DFT results

Q: What does r2SCAN give for interstitial H (charge +1) in low-density a-InGaZnO₄ (ρ = 5.24 g/cm³) (remark: not checked against measurements; a learned potential made the glass; without the cell's charged background, about 0.2 eV higher per unit of positive charge; with the core hole its sign may differ; some sites aren't minima in HSE06; some sites include a lasting rearrangement of the glass)?
A: The initial-state O 1s BE shift (avg. over non-OH O within 4 Å of the defect vs. same atoms without it, avg. of 31 sites) is 0.13 eV, the initial-state O 1s binding energy shift (averaged over non-hydroxyl O within 4 Å of the defect, relative to the same atoms in the defect-free structure, minimum of 31 sites) is -0.05 eV and the initial-state chemical shift of the O 1s binding energy (average for O up to 4 Å from the defect, OH groups excluded, relative to their own defect-free values, upper end of the range over 31 sites) is 0.23 eV.